Calculated properties

Task: estimate the DFT-r2SCAN result for C (space group Fd3̄m) (uniaxial strain ⊥ (111), zero transverse strain).
Answer: volume change at 1.2% tensile strain 1.2 %, volume change at 3% tensile strain 3.0 %, volume change at 6% tensile strain 6.0 %, volume change at 9% tensile strain 9.0 %, volume change at 12% tensile strain 12.0 % and volume change at 12.8% tensile strain 12.8 %

Q: What does DFT-r2SCAN give for BN (space group F4̄3m) (sheared along [11̄0] on (111), cell otherwise free to relax)?
A: The ΔV/V0 at shear strain γ = 1.4% is 0.0 %, the ΔV/V0 at shear strain γ = 3.5% is 0.0 %, the ΔV/V0 at shear strain γ = 7% is 0.1 %, the ΔV/V0 at shear strain γ = 10.5% is 0.2 %, the ΔV/V0 at shear strain γ = 14% is 0.3 % and the ΔV/V0 at shear strain γ = 17.5% is 0.5 %.

Task: estimate the DFT-r2SCAN result for MoSi2 (space group I4/mmm) (C11b structure, under a constant hydrostatic pressure of 4 GPa, in tension along [001], other stresses relaxed, stress and strain counted from the hydrostatic state).
Answer: volume change at 1% tensile strain 0.6 %, volume change at 2.5% tensile strain 1.6 %, volume change at 5% tensile strain 3.2 %, volume change at 7.5% tensile strain 4.8 % and volume change at 10% tensile strain 6.3 %

Task: estimate the DFT-r2SCAN result for GaAs (space group F4̄3m) (under hydrostatic tension).
Answer: ΔV/V0 at an average linear strain of 0.8% 2.4 %, ΔV/V0 at an average linear strain of 2% 6.1 %, ΔV/V0 at an average linear strain of 4% 12.5 %, ΔV/V0 at an average linear strain of 6% 19.1 %, ΔV/V0 at an average linear strain of 8% 26.0 % and ΔV/V0 at an average linear strain of 10% 33.1 %

Task: estimate the DFT-r2SCAN result for HfO₂ (space group P2₁/c) (monoclinic baddeleyite, a < b < c, β = 100°, under negative hydrostatic pressure).
Answer: ΔV/V0 at an average linear strain of 0.8% 2.4 %, ΔV/V0 at an average linear strain of 1.4% 4.3 %, ΔV/V0 at an average linear strain of 1.7% 5.2 %, ΔV/V0 at an average linear strain of 2% 6.1 %, ΔV/V0 at an average linear strain of 2.5% 7.7 % and ΔV/V0 at an average linear strain of 3% 9.3 %

Q: What does DFT-r2SCAN give for Al₂O₃ (space group R3̄c) (corundum structure, equibiaxial tensile strain in the (101̄0) plane, out-of-plane stress relaxed) (remark: past the first instability in r2SCAN)?
A: The dilatation (V − V0)/V0 at ε_biaxial = 9.4% is 14.8 %, the dilatation (V − V0)/V0 at ε_biaxial = 9.8% is 15.4 %, the dilatation (V − V0)/V0 at ε_biaxial = 10% is 15.8 %, the dilatation (V − V0)/V0 at ε_biaxial = 10.2% is 16.2 %, the dilatation (V − V0)/V0 at ε_biaxial = 10.5% is 16.8 % and the dilatation (V − V0)/V0 at ε_biaxial = 11% is 18.0 %.

Q: What does DFT-r2SCAN give for TaN (space group P6̄m2) (WC structure, uniaxial tensile stress along [0001] superimposed on a constant 8 GPa hydrostatic pressure, stress and strain measured from the pressurized state)?
A: The volume change at 15% tensile strain is 10.8 %.

Q: What does DFT-r2SCAN give for Ag (space group Fm3̄m) (under uniaxial tension along [110], all other stress components relaxed)?
A: The volume change at 1% tensile strain is 0.2 %, the volume change at 2.5% tensile strain is 0.6 %, the volume change at 5% tensile strain is 1.0 %, the volume change at 6.2% tensile strain is 1.2 %, the volume change at 6.9% tensile strain is 1.3 % and the volume change at 7.5% tensile strain is 1.4 %.

Task: estimate the DFT-r2SCAN result for an ordered substitutional alloy with Si occupying 1/8 of the Al sites in AlN (space group P6₃mc) (wurtzite-type, uncharged Al₇SiN₈ cell in space group P3m1, [0001] tensile loading with all other stresses relaxed to zero) (remark: run without spin, though a magnetic state lies lower at the highest stress).
Answer: volume change at 13.8% tensile strain 9.6 % and volume change at 15% tensile strain 11.0 %

Task: estimate the DFT-r2SCAN result for an ordered substitutional alloy with As occupying 1/32 of the Si sites in Si (space group Fd3̄m) (I4̄3m Si₃₁As cell, zero net charge, (111)[112̄] shear deformation with all other strains free to relax).
Answer: ΔV/V0 at shear strain γ = 42% -6.3 % and ΔV/V0 at shear strain γ = 45.5% -7.6 %

Task: estimate the DFT-r2SCAN result for InP (space group F-43m) (in tension along [210], other stresses relaxed).
Answer: volume change at 15% tensile strain 5.2 %, volume change at 17.5% tensile strain 5.7 %, volume change at 20% tensile strain 6.0 %, volume change at 22.5% tensile strain 5.9 %, volume change at 25% tensile strain 4.9 % and volume change at 26.2% tensile strain 4.2 %

Task: estimate the DFT-r2SCAN result for GaN (space group P6₃mc) (wurtzite, under hydrostatic tensile stress).
Answer: ΔV/V0 at an average linear strain of 12% 40.5 % and ΔV/V0 at an average linear strain of 12.5% 42.4 %

Q: What does DFT-r2SCAN give for CaF₂ (space group Fm3̄m) (fluorite phase, (001)[100] shear deformation with the remaining strain components free to relax) (remark: past the first instability in r2SCAN)?
A: The ΔV/V0 at shear strain γ = 45.5% is 10.0 % and the ΔV/V0 at shear strain γ = 49% is 11.6 %.

Task: estimate the DFT-r2SCAN result for Au (space group Fm3̄m) (sheared along [112̄] on (111), cell otherwise free to relax).
Answer: ΔV/V0 at shear strain γ = 17.5% 0.5 %

Task: estimate the DFT-r2SCAN result for Al (space group Fm3̄m) (sheared along [11̄0] on (111), cell otherwise free to relax) (remark: past the first instability in r2SCAN).
Answer: ΔV/V0 at shear strain γ = 17.5% 1.8 %, ΔV/V0 at shear strain γ = 18.6% 1.9 %, ΔV/V0 at shear strain γ = 21% 2.3 % and ΔV/V0 at shear strain γ = 24.5% 2.6 %

Q: What does DFT-r2SCAN give for CoSi2 (space group Fm-3m) (fluorite-type structure, in tension along [111], other stresses relaxed) (remark: the structure may change to another form before the highest stress)?
A: The volume change at 22.5% tensile strain is 10.5 %.

Q: What does DFT-r2SCAN give for SiC (space group P63mc) (4H polytype, in biaxial tension in (11-20), equal strains in the plane, free along its normal)?
A: The dilatation (V − V0)/V0 at ε_biaxial = 0.8% is 1.4 %, the dilatation (V − V0)/V0 at ε_biaxial = 2% is 3.5 %, the dilatation (V − V0)/V0 at ε_biaxial = 4% is 7.2 %, the dilatation (V − V0)/V0 at ε_biaxial = 6% is 11.0 %, the dilatation (V − V0)/V0 at ε_biaxial = 8% is 15.1 % and the dilatation (V − V0)/V0 at ε_biaxial = 10% is 19.3 %.

Task: estimate the DFT-r2SCAN result for RuSi (space group Pm3̄m) (under uniaxial tension along [111], all other stress components relaxed).
Answer: volume change at 1% tensile strain 0.3 %, volume change at 2.5% tensile strain 0.8 %, volume change at 5% tensile strain 1.7 % and volume change at 7.5% tensile strain 2.7 %

Task: estimate the DFT-r2SCAN result for SiO₂ (space group P3₁21) (α-quartz structure, uniaxial strain perpendicular to the (0001) plane, in-plane lattice parameters fixed).
Answer: volume change at 33% tensile strain 33.0 %, volume change at 36% tensile strain 36.0 %, volume change at 39% tensile strain 39.0 %, volume change at 40.5% tensile strain 40.5 %, volume change at 42% tensile strain 42.0 % and volume change at 42.8% tensile strain 42.7 %

Task: estimate the DFT-r2SCAN result for RuAl (space group Pm3̄m) (sheared along [111̄] on (112), cell otherwise free to relax) (remark: run without spin, though a magnetic state lies lower at the highest stress).
Answer: ΔV/V0 at shear strain γ = 1.4% 0.0 %, ΔV/V0 at shear strain γ = 3.5% 0.1 %, ΔV/V0 at shear strain γ = 7% 0.2 %, ΔV/V0 at shear strain γ = 10.5% 0.5 %, ΔV/V0 at shear strain γ = 14% 1.0 % and ΔV/V0 at shear strain γ = 17.5% 1.6 %

Q: What does DFT-r2SCAN give for Si₃N₄ (space group P6₃/m) (structure type β-Si₃N₄, shear loading on (0001) parallel to [1̄21̄0], other σij = 0)?
A: The ΔV/V0 at shear strain γ = 1.4% is 0.0 %, the ΔV/V0 at shear strain γ = 3.5% is 0.0 %, the ΔV/V0 at shear strain γ = 7% is -0.2 %, the ΔV/V0 at shear strain γ = 10.5% is -0.4 %, the ΔV/V0 at shear strain γ = 14% is -0.7 % and the ΔV/V0 at shear strain γ = 17.5% is -1.1 %.

Task: estimate the DFT-r2SCAN result for WSi₂ (space group I4/mmm) (C11b structure, [001] tension at a constant hydrostatic pressure of 8 GPa, other stress components relaxed, stress and strain relative to the hydrostatic state).
Answer: volume change at 1% tensile strain 0.6 %, volume change at 2.5% tensile strain 1.5 %, volume change at 5% tensile strain 3.1 % and volume change at 7.5% tensile strain 4.6 %

Task: estimate the DFT-r2SCAN result for an ordered alloy with Pb on 1 of 16 Ge sites in Ge (space group Fd-3m) (neutral Ge15Pb cell of symmetry F-43m, in tension along [111], other stresses relaxed).
Answer: volume change at 1% tensile strain 0.7 %, volume change at 2.5% tensile strain 1.7 %, volume change at 5% tensile strain 3.6 %, volume change at 7.5% tensile strain 5.5 %, volume change at 10% tensile strain 7.6 % and volume change at 12.5% tensile strain 9.6 %

Task: estimate the DFT-r2SCAN result for Rh (space group Fm-3m) (in shear on (111) along [-1-12], other stresses relaxed).
Answer: ΔV/V0 at shear strain γ = 21% 2.6 % and ΔV/V0 at shear strain γ = 24.5% 3.4 %